Calculated properties

We ran DFT-HSE06 on Al3InO4 (Amm2) (remark: doubtful: the cell and its end members may not have kept one structure) and found that its energy of mixing ΔE_mix (reference states: InO and AlO, both in space group I4/mmm) is -13.76 meV/atom.
When ScWN3 (P21/m) is calculated with DFT-PBEsol, the heat of formation is -1.05 eV per atom.
We ran DFT-r2SCAN on La3Pt2CuIn3 (P-62m) and found that its cell volume per atom is 23.8 A^3/atom.
We ran DFT (LDA) on Tl2ReCl6 (Fm-3m) (remark: not the ground state) and found that its computed max. energy gap near E_F is 0.372 eV and its computed energy gap between occupied and unoccupied states is 0.372 eV.
We ran DFT-r2SCAN on a (010)-oriented La3PtCu surface (C2/m) (4.0 Å film) and found that its electron work function is 2.51 eV.
We ran DFT-r2SCAN on a (0001)-oriented PuCl3 surface (P63/m) (6.2 Å film) and found that its largest on-site spin moment is 5.110 μB.
When a (001)-oriented Mo3Zn2N surface (P4132) (6.7 Å film) is calculated with r²SCAN+D3(BJ), the computed band gap is 0.00 eV.
When a two-dimensional crystal of MoTe2 (P21/m) (2 layers) is calculated with mTASK, the computed band gap is 0.00 eV. Measurements on MoTe2 (1T', P21/m) find an optical gap of 0.06 eV (monolayer, mechanically exfoliated, approximate, FTIR absorption).
We ran DFT-r2SCAN on a (010)-oriented IrCo4Al5 surface (Cmmm) (10.1 Å film) and found that its electron work function is 4.93 eV.
When a (010)-oriented MnCoAlB2 surface (Amm2) (5.8 Å film) is calculated with DFT-HSE06 (remark: doubtful: it includes the strain energy of another functional's geometry), the surface energy γ is 3.11 J m⁻².
We ran DFT-r2SCAN on Sc2Co3Al (P63/mmc) and found that its density of states within about 0.4 eV of the Fermi energy is 1.115 states/eV per atom, its Hill shear modulus is 58.42 GPa, its VRH Young's modulus is 154.9 GPa, its C11 is 257.6 GPa, its C12 is 87.91 GPa and its C13 is 101.3 GPa.
When a thin (110)-oriented layer of CdZnS2 (about 10 Å thick ({21-30} on the underlying hexagonal axes), with O for the outermost S) is calculated with DFT-r2SCAN, the E_vac − E_CBM is 3.92 eV.